DFT results

gaseous TaHF4⁻, doublet, anion of: tetrafluorohydridotantalum; ωB97X-D3(BJ); zero-point energy 0.366 eV; lowest harmonic wavenumber 52 cm-1; highest harmonic wavenumber 1783 cm-1
gaseous Ir(Me-amd)⁺, doublet, cation of: (N,N'-dimethylacetamidinato)iridium; ωB97X-D3(BJ); zero-point energy 3.590 eV
gaseous SbI3⁺, doublet, rearranged, cation of: antimony triiodide; ωB97X-D3(BJ); zero-point energy 0.055 eV
gaseous SiMe3(OMe)⁺, doublet, cation of: methoxytrimethylsilane; ωB97X-D3(BJ); zero-point energy 4.128 eV
gaseous NiHI⁻, doublet, anion of: hydridoiodonickel; ωB97X-D3(BJ); zero-point energy 0.173 eV
gaseous CuCp(PF3)⁻, doublet, anion of: (cyclopentadienyl)(trifluorophosphine)copper; ωB97X-D3(BJ); zero-point energy 2.459 eV
gaseous GeCl3(NMe2)⁺, doublet, cation of: trichloro(dimethylamino)germane; ωB97X-D3(BJ); zero-point energy 2.334 eV
gaseous CHF=CH⁺, singlet, rearranged, cation of: 2-fluorovinyl radical; ωB97X-D3(BJ); zero-point energy 0.819 eV; lowest harmonic wavenumber 334 cm-1; highest harmonic wavenumber 3174 cm-1
gaseous HfCl3(NHMe)⁻, doublet, anion of: trichloro(methylamido)hafnium; ωB97X-D3(BJ); zero-point energy 1.533 eV
gaseous SiI(OMe)3⁺, doublet, cation of: iodotrimethoxysilane; ωB97X-D3(BJ); zero-point energy 3.548 eV
gaseous SnH3(vinyl)⁻, doublet, anion of: trihydrido(vinyl)tin; ωB97X-D3(BJ) (remark: the ion is at best metastable); zero-point energy 1.558 eV
gaseous AlH(OtBu), name: (tert-butoxo)hydridoaluminium; ωB97X-D3(BJ); zero-point energy 3.599 eV
gaseous RuI2(CO)2, name: dicarbonyldiiodoruthenium; ωB97X-D3(BJ); zero-point energy 0.515 eV; lowest harmonic wavenumber 49 cm-1; highest harmonic wavenumber 2196 cm-1
gaseous SnF(dmamp), name: (1-dimethylamino-2-methyl-2-propoxo)fluorotin; ωB97X-D3(BJ); zero-point energy 5.550 eV
gaseous VF3⁻, quartet, anion of: vanadium trifluoride; ωB97X-D3(BJ); zero-point energy 0.129 eV
gaseous As(OH)3⁻, doublet, in loosely held pieces, anion of: trihydroxyarsine; ωB97X-D3(BJ); zero-point energy 1.098 eV; lowest harmonic wavenumber 55 cm-1; highest harmonic wavenumber 3903 cm-1
gaseous InMe2⁻, singlet, anion of: dimethylindium; ωB97X-D3(BJ); zero-point energy 1.824 eV
gaseous Mg(NH2)(NEt2), name: amido(diethylamido)magnesium; ωB97X-D3(BJ); zero-point energy 4.417 eV
gaseous GaI3⁺, doublet, cation of: gallium triiodide; ωB97X-D3(BJ); zero-point energy 0.061 eV
gaseous InH2⁻, singlet, anion of: indium dihydride; ωB97X-D3(BJ); zero-point energy 0.201 eV
gaseous ReF2⁺, quintet, cation of: rhenium difluoride; ωB97X-D3(BJ); zero-point energy 0.107 eV
gaseous GaH3(OH2)⁻, doublet, in loosely held pieces, anion of: aquatrihydridogallium; ωB97X-D3(BJ); zero-point energy 1.129 eV; lowest harmonic wavenumber 99 cm-1; highest harmonic wavenumber 3794 cm-1
gaseous YBr2⁺, singlet, cation of: yttrium dibromide; ωB97X-D3(BJ); zero-point energy 0.044 eV
gaseous SiCl(NMe2)2⁺, singlet, cation of: chlorobis(dimethylamido)silicon; ωB97X-D3(BJ); zero-point energy 4.661 eV
gaseous MoMe, name: methylmolybdenum; ωB97X-D3(BJ); zero-point energy 0.925 eV; lowest harmonic wavenumber 514 cm-1; highest harmonic wavenumber 3090 cm-1
gaseous Mo(NtBu)2Me2⁻, doublet, anion of: bis(tert-butylimido)dimethylmolybdenum; ωB97X-D3(BJ); zero-point energy 8.774 eV
gaseous MoCl2(CO)2⁻, doublet, anion of: dicarbonyldichloromolybdenum; ωB97X-D3(BJ); zero-point energy 0.495 eV; lowest harmonic wavenumber 57 cm-1; highest harmonic wavenumber 1999 cm-1
gaseous ZnCl⁻, singlet, anion of: zinc monochloride; ωB97X-D3(BJ); zero-point energy 0.012 eV; harmonic wavenumber 198 cm-1
gaseous WF6(SMe2)⁻, doublet, in loosely held pieces, anion of: (dimethyl sulfide)hexafluorotungsten; ωB97X-D3(BJ); zero-point energy 2.430 eV
gaseous Rh(acac)(C2H4), name: (acetylacetonato)(ethylene)rhodium; ωB97X-D3(BJ); zero-point energy 4.582 eV
gaseous GeMe(OMe)2⁺, singlet, cation of: dimethoxo(methyl)germanium; ωB97X-D3(BJ); zero-point energy 3.324 eV
gaseous SnF3(NH2), name: amidotrifluorotin; ωB97X-D3(BJ); zero-point energy 0.856 eV; lowest harmonic wavenumber 49 cm-1; highest harmonic wavenumber 3661 cm-1